DFT results

* monoclinic Hf4NiCuP2 (space group Pm, monoclinic): r2SCAN average net Bader charge per Hf atom 1.50 e, average net Bader charge per Ni atom -1.39 e, average net Bader charge per Cu atom -1.24 e, average net Bader charge per P atom -1.68 e